Computed values

## PNH3Cl3 (space group P21/m, #11)
r2SCAN+D4 results
magnetic moment: 0.00 μB per atom

## scandium beryllium phosphide ScBeP (space group P63/mmc, #194)
r²SCAN results
magnetic moment: 0.00 μB per atom

## hafnium oxydifluoride (space group Pca21, #29)
PBE results
magnetic moment: 0.00 μB per atom

## NaAu (space group Fd-3m)
PBE results
magnetic moment: 0.00 μB per atom

## Bi2CuGeO6 (space group C2/c)
r²SCAN results
magnetic moment: 0.00 μB per atom

## rubidium nickel chloride Rb2NiCl6 (space group P-3m1, #164)
r2SCAN+rVV10 results
magnetic moment: 0.00 μB per atom

## potassium scandium bromide KScBr4 (space group I41/a, #88)
r²SCAN results
magnetic moment: 0.00 μB per atom

## bismuth hafnium sulfide Bi2Hf5S13 (space group C2/m, #12)
r2SCAN+rVV10 results
magnetic moment: 0.00 μB per atom

## Ti3Mn3BP2 (space group P-62m)
r²SCAN results
magnetic moment: 0.00 μB per atom

## Sm2Ni3Zn (space group R-3m)
PBE results
remark: 4f moments left out
magnetic moment: 0.00 μB per atom

## potassium strontium cobalt fluoride KSrCoF6 (space group Cm, #8)
r2SCAN+U results
magnetic moment: 0.00 μB per atom

## CsNaH2 (space group P3121)
r²SCAN results
magnetic moment: 0.00 μB per atom

## intermetallic PmPd2Bi (space group Fm-3m, #225)
r²SCAN results
remark: 4f moments left out
magnetic moment: 0.00 μB per atom

## Co2SnO5(OH) (space group Cm, #8)
PBE results
magnetic moment: 0.10 μB per atom

## potassium manganese bromide K2MnBr6 (space group I4/m, #87)
r²SCAN results
magnetic moment: 0.00 μB per atom

## copper ferrite (space group R3m, #160)
r²SCAN results
magnetic moment: 0.86 μB per atom
experiment: CuFe2O4 (spinel, Fd-3m): saturation moment per atom = 0.186 μB (from saturation magnetisation)

## V4C2N (space group R-3m, #166)
r²SCAN results
magnetic moment: 0.00 μB per atom

## alpha-yttrium fluorosulfide
PBE results
magnetic moment: 0.00 μB per atom

## lithium calcium cobalt nitride Li2CaCo2N2 (space group Cmmm, #65)
r²SCAN results
magnetic moment: 0.00 μB per atom

## Li2Hf2CN2 (space group R-3m, #166)
r²SCAN results
magnetic moment: 0.00 μB per atom

## manganese iron germanide Mn2FeGe (space group P4/mmm, #123)
r²SCAN results
magnetic moment: 0.00 μB per atom

## CrTeI (space group I41md, #109)
r2SCAN+rVV10 results
magnetic moment: 1.00 μB per atom

## double perovskite Sr2LuSbO6 (space group P21/c, #14)
r²SCAN results
magnetic moment: 0.00 μB per atom

## beryllium aluminum selenide Be2Al2Se5 (space group P21, #4)
r2SCAN+rVV10 results
magnetic moment: 0.00 μB per atom